Computed values

Task: estimate the HSE06 result for Y4N2S2Se (010) (C2/m) (3.8 Å thick layer).
Answer: electron affinity (EA) 2.94 eV

Q: What does PBEsol give for KLi2LuSb2 (11-20) (P-3m1) (9.2 Å thick layer)?
A: The electron affinity (EA) is 2.60 eV.

Q: What does TASK give for CdS (11-20) (R3m) (4.1 Å thick layer)?
A: The electron affinity (EA) is 2.66 eV.
Measurements on CdS (P63mc) find an electron affinity of 4.5 eV (approximate value).

Q: What does PBEsol+D3(BJ) give for CsCaSbCl6 (11-20) (P312) (14.0 Å thick layer)?
A: The electron affinity (EA) is 3.38 eV.

Q: What does N12 give for CsCuAs (010) (C2/m) (6.2 Å thick layer)?
A: The electron affinity (EA) is 2.63 eV.

Q: What does MS2 give for a two-dimensional crystal of β-As2Te3 (R-3m) (layer number N = 1)?
A: The electron affinity (EA) is 4.23 eV.

Q: What does PBEsol give for ZnO (100) (Pnma) (14.2 Å thick layer)?
A: The electron affinity (EA) is 5.01 eV.
Experimentally, ZnO (P63mc) has an electron affinity of 4.45 eV.

Task: estimate the SCAN+rVV10 result for a slab model of the (11-20) surface of KZnP (thickness: approx. 10 Å, indexing: ordered cell, substitution: Cs for outermost K).
Answer: electron affinity (EA) 1.78 eV

Q: What does LDA give for ordered PbSnS0.5Se1.5 (110) (P4mm) (11.9 Å thick layer)?
A: The electron affinity (EA) is 3.77 eV.

Q: What does PBEsol give for the (11-20) surface of LaTlSSe (R3m) (8.6 Å film)?
A: The electron affinity (EA) is 2.55 eV.

Q: What does r²SCAN give for the (311) surface of Li2O (Fm-3m) (13.8 Å film)?
A: The electron affinity (EA) is 1.21 eV.

Q: What does optB88-vdW give for the (010) surface of Al2B2N3As (Cm) (5.3 Å film)?
A: The electron affinity (EA) is 3.99 eV.

Q: What does LDA give for the (0001) surface of NiSe (P63/m) (3.7 Å film)?
A: The electron affinity (EA) is 5.00 eV.

Q: What does v2-sregTM give for the (11-20) surface of LaAuAsH (P3m1) (13.0 Å film)?
A: The electron affinity (EA) is 3.98 eV.

Q: What does rev-vdW-DF2 give for Mg2ZnTe3 (010) (Cc) (6.7 Å thick layer)?
A: The electron affinity (EA) is 3.69 eV.

Task: estimate the LDA result for monoclinic HfO2 (100) (P2_1/c) (5.0 Å thick layer).
Answer: electron affinity (EA) 4.09 eV
Measurements on HfO2 (phase not stated) find an electron affinity of 2.5 eV.

Q: What does PBEsol give for the (010) surface of La4N2O3 (C2/m) (5.5 Å film)?
A: The electron affinity (EA) is 2.00 eV.

Q: What does PBEsol give for Ag2SnTe3 (110) (Cmc2_1) (20.2 Å thick layer)?
A: The electron affinity (EA) is 4.64 eV.

Task: estimate the HSE06 result for Sn2HgS3 (100) (I4/mmm) (7.9 Å thick layer).
Answer: electron affinity (EA) 3.33 eV

Task: estimate the r2SCAN+D4 result for BaIn2Te4 (101) (P4/nbm) (5.4 Å thick layer).
Answer: electron affinity (EA) 3.45 eV

Q: What does HSE06 give for the (100) surface of NaCuZrTe3 (Pnma) (14.7 Å film)?
A: The electron affinity (EA) is 3.36 eV.

Task: estimate the SCAN result for Mg2RuH6 (111) (Fm-3m) (7.6 Å thick layer).
Answer: electron affinity (EA) 1.96 eV

Task: estimate the LDA result for a (110) film of BaPdTe (about 11 Å thick (on the ordered crystal's own axes)).
Answer: electron affinity (EA) 2.81 eV

Q: What does r2SCAN+D3(BJ)-ATM give for the (001) surface of VSiO3 (C2/c) (7.4 Å film) (remark: not the ground state)?
A: The electron affinity (EA) is 4.07 eV.